Computed values

Task: estimate the r²SCAN-D4//ωB97X-D3(BJ) result for the vapor-phase conversion of Nb(C2H5)F4 and Zn(C2H5)2 into Nb(C2H5)2F3 and Zn(C2H5)F by exchange of ligands (remark: not checked against measurements).
Answer: ΔH of reaction at 298 K 47.0 kJ mol⁻¹

Task: estimate the r²SCAN-D4//ωB97X-D3(BJ) result for the gas-phase oxidative addition Ir(MeCp) + H2S → IrH(MeCp)(SH) (remark: the same calculation in ωB97M-V missed its lab check on transition metals' reaction enthalpies; strong spin-orbit coupling is left out).
Answer: ΔH of reaction at 298 K -376.7 kJ mol⁻¹

Q: What does ωB97M-V//ωB97X-D3(BJ) give for the gas-phase protolysis SiH2I2 + (CH3)3CNH2 → SiH2INHC(CH3)3 + HI?
A: The ΔH of reaction at 298 K is 5.3 kJ mol⁻¹, the Gibbs free energy of the products relative to the reactants at 100 °C and 1 bar is 15.2 kJ mol⁻¹, the Gibbs free energy of the products relative to the reactants at 200 °C and 1 bar is 18.2 kJ mol⁻¹, the Gibbs free energy of the products relative to the reactants at 300 °C and 1 bar is 21.1 kJ mol⁻¹ and the Gibbs free energy of the products relative to the reactants at 400 °C and 1 bar is 23.9 kJ mol⁻¹.

Q: What does PW6B95-D3(BJ)//ωB97X-D3(BJ) give for the gas-phase ligand exchange Hf(N(CH3)2)4 + AlCl3 → Hf(N(CH3)2)3Cl + Al(N(CH3)2)Cl2 (remark: not checked against measurements)?
A: The ΔH of reaction at 298 K is -67.8 kJ mol⁻¹.

Q: What does ωB97M-V//ωB97X-D3(BJ) give for the gas-phase protolysis WF3I3 + HI → WF2I4 + HF (remark: this method missed its lab check on transition metals' reaction enthalpies)?
A: The ΔH of reaction at 298 K is 35.6 kJ mol⁻¹, the Gibbs free energy of the products relative to the reactants at 100 °C and 1 bar is 39.6 kJ mol⁻¹, the Gibbs free energy of the products relative to the reactants at 200 °C and 1 bar is 40.9 kJ mol⁻¹, the Gibbs free energy of the products relative to the reactants at 300 °C and 1 bar is 42.1 kJ mol⁻¹ and the Gibbs free energy of the products relative to the reactants at 400 °C and 1 bar is 43.4 kJ mol⁻¹.

Task: estimate the CCSD(T)//ωB97X-D3(BJ) result for the insertion channel of the gas-phase SiHCl + MoOCl4 reaction leading to MoO(SiHCl2)Cl3 (remark: the same calculation in ωB97M-V missed its lab check on transition metals' reaction enthalpies).
Answer: ΔH of reaction at 298 K -255.7 kJ mol⁻¹

Task: estimate the PW6B95-D3(BJ)//ωB97X-D3(BJ) result for the vapor-phase conversion of MoO2I2 and SiCl4 into MoO2ClI and SiCl3I by exchange of ligands (remark: not checked against measurements).
Answer: ΔH of reaction at 298 K 21.7 kJ mol⁻¹

Task: estimate the ωB97M-V//ωB97X-D3(BJ) result for the gas-phase abstraction Ti(CH3)2Cp2 + O → Ti(CH2)(CH3)Cp2 + OH (remark: this method missed its lab check on transition metals' reaction enthalpies).
Answer: ΔH of reaction at 298 K -25.1 kJ mol⁻¹, Gibbs free energy of the products relative to the reactants at 100 °C and 1 bar -36.6 kJ mol⁻¹, Gibbs free energy of the products relative to the reactants at 200 °C and 1 bar -39.9 kJ mol⁻¹, Gibbs free energy of the products relative to the reactants at 300 °C and 1 bar -43.3 kJ mol⁻¹ and Gibbs free energy of the products relative to the reactants at 400 °C and 1 bar -46.8 kJ mol⁻¹

Q: What does PW6B95-D3(BJ)//ωB97X-D3(BJ) give for the gas-phase protolysis Ti(N(CH3)2)2Cl2 + HI → Ti(N(CH3)2)Cl2I + HN(CH3)2 (remark: the same calculation in ωB97M-V missed its lab check on transition metals' reaction enthalpies)?
A: The ΔH of reaction at 298 K is -44.2 kJ mol⁻¹.

Q: What does CCSD(T)//ωB97X-D3(BJ) give for the gas-phase ligand exchange BHBr2 + AlH3 → BH2Br + AlH2Br (remark: not checked against measurements)?
A: The ΔH of reaction at 298 K is -85.4 kJ mol⁻¹.

Q: What does PW6B95-D3(BJ)//ωB97X-D3(BJ) give for the gas-phase ligand exchange Ru(MeCp)2 + Al(CH3)3 → Ru(MeCp)(CH3) + Al(MeCp)(CH3)2 (remark: not checked against measurements)?
A: The ΔH of reaction at 298 K is 294.0 kJ mol⁻¹.

Q: What does r²SCAN-D4//ωB97X-D3(BJ) give for the bimolecular gas-phase abstraction step Br + Ga(C2H5)3 → Ga(CH3CH)(C2H5)2 + HBr?
A: The ΔH of reaction at 298 K is 6.3 kJ mol⁻¹.

Q: What does r²SCAN-D4//ωB97X-D3(BJ) give for the reaction of SiCl3OH with H2O to form SiCl2(OH)2 and HCl in the gas phase?
A: The ΔH of reaction at 298 K is -22.8 kJ mol⁻¹.

Q: What does PBE0-D3(BJ)//ωB97X-D3(BJ) give for the gas-phase abstraction IrCl(CO)3 + CH3 → Ir(CO)3 + CH3Cl (remark: the same calculation in ωB97M-V missed its lab check on transition metals' reaction enthalpies; strong spin-orbit coupling is left out)?
A: The ΔH of reaction at 298 K is 28.8 kJ mol⁻¹.

Q: What does r²SCAN-D4//ωB97X-D3(BJ) give for gas-phase abstraction from WOCl4 by GeH3 to form WOCl3 and GeH3Cl (remark: the same calculation in ωB97M-V missed its lab check on transition metals' reaction enthalpies; strong spin-orbit coupling is left out)?
A: The ΔH of reaction at 298 K is -94.6 kJ mol⁻¹.

Q: What does r²SCAN-D4//ωB97X-D3(BJ) give for the reaction of WH2Br3 with H2 to form WH3Br2 and HBr in the gas phase (remark: the same calculation in ωB97M-V missed its lab check on transition metals' reaction enthalpies; strong spin-orbit coupling is left out)?
A: The ΔH of reaction at 298 K is 113.2 kJ mol⁻¹.